DFT results

Calculations on RbK2Mn2O4 [#63] with PBE+U yield a maximum site-projected spin moment of 3.700 μ_B.
With DFT-PBE, we obtain for FeGa2Te4 [#111] (pressurized to 6 GPa) a maximum site-projected spin moment of 2.916 μ_B.
Calculations on a nanosheet of CrGeTe3 (under an in-plane biaxial strain of -2.4%) with DFT (r2SCAN) yield a maximum site-projected spin moment of 2.939 μ_B.
Calculations on FeTa2O6 [P42/mnm] (spins ferromagnetic) with mBJ yield a maximum site-projected spin moment of 3.710 μ_B. In the lab, FeTa2O6 (P42/mnm) shows an ordered moment of 4.08 μB (for Fe).